vanadium(IV) oxide(R), +2.4% biaxial strain in the (110) plane, other dimensions held | PBEsol | density of states within about 0.2 eV of the Fermi level: 0.553 states/eV per atom | spin polarisation near the Fermi level: 96.15 % | largest spin moment on one atom: 0.857 μB | mean in-plane stress, positive in tension: 13.85 GPa
B1 zirconium(III) nitride | PBEsol | density of states within about 0.2 eV of the Fermi level: 0.325 states/eV per atom | mean Fermi velocity: 10.38 10⁵ m/s | shear modulus (Hill average): 161.9 GPa | Young's modulus (Hill average): 404.9 GPa | elastic constant C11: 589.5 GPa | elastic constant C12: 110.1 GPa [experimental value: shear modulus 157 GPa (cubic rocksalt), Young's modulus 510 GPa (fcc), C11 471 GPa (rock salt), C12 88 GPa (rock salt)]